{"compound": "Mg4PdAu2", "system": "(0001) film, about 15 Å thick (on the ordered crystal's own axes)", "method": "rev-vdW-DF2", "density of states within about 0.2 eV of the Fermi energy [states/eV per atom]": 0.367}
{"compound": "orthorhombic MgRa2Sb2", "space_group": "Ibam, No. 72", "system": "Ge_Sb, 1 in 12", "method": "r2SCAN+rVV10", "remark": "doubtful", "theoretical maximum bandgap in the neighbourhood of the Fermi energy [eV]": 0.412}
{"compound": "Ti3Nb3GeSi2", "system": "(10-10) film, about 12 Å thick (on the ordered crystal's own axes)", "method": "v2-sregTM", "density of states within about 0.2 eV of the Fermi energy [states/eV per atom]": 0.844}
{"compound": "orthorhombic Fe4EuCaSi4", "space_group": "Cmmm, No. 65", "method": "PET-OMat-S (machine-learned potential)", "GH [GPa]": 60.20, "modulus of elasticity (Hill average) [GPa]": 148.5, "highest Gamma-point phonon wavenumber of the calculated cell [cm^-1]": 399.1, "mixing enthalpy with respect to I4/mmm CaFe2Si2 and I4/mmm EuFe2Si2 [meV/atom]": 0.611, "VRH Poisson's ratio": 0.233, "polycrystalline P-wave velocity [km/s]": 5.553}
{"compound": "LaYO3", "space_group": "P-6m2", "method": "HSE06", "theoretical band gap [eV]": 3.17}
{"compound": "La3Te2S", "space_group": "P-3m1", "method": "PBEsol", "C33 [GPa]": 88.09, "C44 [GPa]": 57.41, "VRH Poisson's ratio": 0.310, "polycrystalline P-wave velocity [km/s]": 4.072, "polycrystalline shear wave velocity [km/s]": 2.138, "elastic-constant Debye temperature TD [K]": 229.8}
{"compound": "La2Pd4InAl", "space_group": "P-3m1", "system": "(10-10) surface, 11.7 Å film", "method": "MS1", "remark": "doubtful: it includes the strain energy of another functional's geometry", "specific surface energy [J/m2]": 1.34}
{"compound": "monoclinic InAlCu4S6", "space_group": "Cm, No. 8", "method": "PET-OMat-S (machine-learned potential)", "volume [Å3/atom]": 19.4}